First-principles data

* β-gallium monoselenide, +2% biaxial strain in the (10-10) plane: r2SCAN+D3(BJ) E_strained − E_unstrained 4.048 meV/atom, mean in-plane stress σ∥ (positive = tensile) 1.251 GPa
* Ba2HfSe4 (I4/mmm), +0.5% biaxial strain in the (001) plane: PBEsol+D3(BJ) E_strained − E_unstrained 0.619 meV/atom, mean in-plane stress σ∥ (positive = tensile) 0.662 GPa